Computed values

At the HSE06 level, a (100) slab of chromium tetrafluoride (CrF4) (space group C2/c) (F-terminated, with F and CrF beneath, from the bulk band edges) shows an IP of 10.9 eV.

According to r²SCAN, a (101) slab of LaRh2Sn4 (space group Pnma) (Sn-terminated, with Sn, Sn and 2 La beneath) has a work function Φ of 3.5 eV.

At the HSE06 level, a (001) slab of monocalcium aluminate (CaAl2O4) (space group P2_1/c) (terminated by 2 O, with O beneath, from the bulk band edges) shows an IP of 8.4 eV.

At the r²SCAN level, a (131) slab of CuLa4LiO8 (space group Cmmm) (terminated by half a plane of O, with 2 La beneath, from the bulk band edges) shows an IP of 5.5 eV.